Simulation summary

MgNi2O4 in Fd-3m by DFT (r2SCAN) → V/N 10 A^3/atom